First-principles data

GGA-PBE predicts that CuF<sub>5</sub>Fe (space group P-1) has a formation energy of -1.85 eV per atom.

GGA-PBE predicts that As<sub>2</sub>K<sub>2</sub>Pd (space group Cmcm) has a density of 3.97 g/cm3, a ΔE vs. competing phases of 174 meV per atom, a cohesive energy of 2.63 eV per atom and a DOS at the Fermi level of 0.75 per eV per atom.

r2SCAN meta-GGA gives Li2Mg3Mn2N4 (space group Pmm2) a density of 3.32 g/cm3, a ΔE vs. competing phases of 148 meV per atom and a cohesive energy of 3.68 eV per atom.

GGA-PBE predicts that Mn3Fe9B2P4 (space group P-62m) has a formation energy of -0.37 eV per atom.

r2SCAN+D4 gives TaSbO3 (space group C2/m) a formation energy of -2.26 eV per atom.

r2SCAN+U predicts that A-site-ordered perovskite Cu<sub>3</sub>Fe<sub>4</sub>GdO<sub>12</sub> has a density of 6.30 g/cm3 and a ΔE vs. competing phases of 24 meV per atom.

r2SCAN meta-GGA predicts that Ba2MgSi2O7 (space group P-421m) has an average volume per atom of 15.2 Å³ per atom.

r2SCAN+rVV10 gives BaRaS<sub>4</sub>Si (space group Pnma) a formation energy of -1.82 eV per atom.

r2SCAN+U predicts that Fe<sub>4</sub>Li<sub>5</sub>Na<sub>3</sub>O<sub>12</sub> (space group C2) has a calculated direct band gap of 1.14 eV.

HSE06 hybrid DFT predicts that BrIPt (space group P2<sub>1</sub>/c) has a calculated bandgap energy of 2.30 eV.

PBE0 gives LiB2O3 (space group P-1) a bandgap calculated with the PBE0 hybrid functional of 4.64 eV.

DD-r2SCANH with spin-orbit coupling gives double perovskite F<sub>6</sub>InK<sub>2</sub>Li an E<sub>g</sub>^dir − E<sub>g</sub> (DD-r2SCANH) of 0.00 eV.

PBE0 predicts that BeCO<sub>3</sub> (space group Pma2) has a formation energy of -2.01 eV per atom. Experimentally, BeCO3 (phase not stated) has a formation enthalpy of -1025.1 kJ/mol (298.15 K).

GGA-PBE predicts that K2PtCl6-type Cl<sub>6</sub>MnRb<sub>2</sub> has a formation energy of -1.48 eV per atom.

diffusion Monte Carlo on cohesion (with LDA's fixed nodes) predicts that ClF<sub>4</sub>K (space group I4/mcm) has a DMC atomization energy per atom of 2.28 eV per atom.

HSE06 hybrid DFT gives BiFO (space group P4<sub>2</sub>/m) a net spin moment of 0.00 μB per atom.

HSE06 hybrid DFT predicts that BaNd<sub>2</sub>S<sub>5</sub>Zn (space group I4/mcm) (remark: 4f levels left out) has a calculated bandgap energy of 2.07 eV.

r2SCAN+U gives Co<sub>2</sub>F<sub>10</sub>Mn<sub>3</sub> (space group C2/m) a density of 4.19 g/cm3 and a ΔE vs. competing phases of 22 meV per atom.

r2SCAN+U+rVV10 fit to orders predicts that NiO<sub>2</sub>Zn (space group P4/mmm) has a magnon bandwidth W from a fit to the energies of magnetic configurations of 117 meV, a θ<sub>CW</sub> (fit to energies of magnetic configurations) of -464 K and a magnon velocity v<sub>m</sub> by energy-mapping analysis of 41.8 km/s.

r2SCAN meta-GGA predicts that CsO<sub>7</sub>Ta<sub>2</sub>Y (space group P4/mmm) has a shear modulus of elasticity of 49 GPa and a modulus of elasticity in tension of 124 GPa.

r2SCAN meta-GGA predicts that Cd<sub>2</sub>MgPt<sub>4</sub>Zn (space group P4/mmm) has a formation energy of -0.60 eV per atom.

r2SCAN meta-GGA gives As<sub>2</sub>GaLiSr (space group I-4m2) a net spin moment of 0.00 μB per atom.

r2SCAN meta-GGA gives Na<sub>6</sub>O<sub>7</sub>Si<sub>2</sub> (space group C2) a density of 2.32 g/cm3, a ΔE vs. competing phases of 74 meV per atom and a cohesive energy of 4.69 eV per atom.

GGA-PBE predicts that AgAuF<sub>8</sub> (space group C2/m) has a highest magnetic moment on any atom of 0.60 Bohr magnetons and a magnetization of 0.13 T.

r2SCAN+rVV10 predicts that GeHfTe<sub>3</sub> (space group R-3) has a formation energy of -0.48 eV per atom.

GGA-PBE predicts that TiV (space group Pm-3m) has an average volume per atom of 15.8 Å³ per atom.

r2SCAN meta-GGA gives CsF<sub>10</sub>Lu<sub>3</sub> (space group P-6m2) a formation energy of -4.20 eV per atom.

r2SCAN meta-GGA predicts that Cl<sub>4</sub>MnTl (space group R-3) has a highest magnetic moment on any atom of 3.61 Bohr magnetons, a magnetization of 0.29 T and an energetic preference for ferromagnetism over the lowest-lying alternative ordering of 45 meV per magnetic atom.

GGA-PBE predicts that KWF7 (space group R3m) has a net spin moment of 0.00 μB per atom.

r2SCAN meta-GGA predicts that NaP<sub>3</sub>Rh<sub>6</sub>Si (space group P-6m2) has a formation energy of -0.82 eV per atom.

r2SCAN meta-GGA gives MoPtAl6 (space group Pmn21) an average volume per atom of 18.5 Å³ per atom.

r2SCAN meta-GGA predicts that Ca5CdSi2 (space group I4/mcm) has a formation energy of -0.47 eV per atom.